Calculated properties

a free-standing (101) film of 6 cation layers cut from anatase (I41/amd) TiO2, 2×1 cell, bare, doped with 1 Mg for Ti and 1 O vacancy per 39 Å² cell, dopants in the middle layers; r2SCAN+rVV10 (remark: not checked against measurements); mean CN_eff(Mg) 5.0; average bond length around magnesium 2.021 Å; mean net atomic charge of Mg from Bader analysis 1.70 e; d$_{min}$(Mg–V_O) 3.79 Å; bond-vector change averaged over bonds far from the dopants 0.01 Å